Compound  Space group  Case  Functional  Result
rhombohedral Ba2BiLuO6  R-3  n-type conduction  r²SCAN with spin–orbit coupling  Seebeck coefficient at 600 K (doping 1e+18 per cm³) -473 μV/K; Seebeck coefficient at 600 K (doping 1e+19 per cm³) -281 μV/K; Seebeck coefficient at 600 K (doping 1e+20 per cm³) -140 μV/K; Seebeck coefficient at 600 K (doping 1e+21 per cm³) -70 μV/K
orthorhombic Nd2SnZn5  Cmcm  -  r²SCAN  electron phonon coupling lambda 0.42; three lowest branches share of lambda 17 %; superconducting temperature without 4f moments 0.29 K; superconducting temperature anisotropic without 4f moments 0.31 K; superconducting temperature by McMillan's formula without 4f moments 0.34 K; superconducting temperature by Allen and Dynes formula without 4f moments 0.34 K
BaAl2TeO6  C2/c  at 300 K  r²SCAN  median free path (heat carriers) 19 nm; median speed (heat carriers) 2.7 km/s; median lifetime (heat carriers) 7.6 ps
trigonal CoF2N2  P-3m1  -  r²SCAN+rVV10  mean on site force constant (Co) 199 N/m; mean on site force constant (N) 808 N/m; mean on site force constant (F) 113 N/m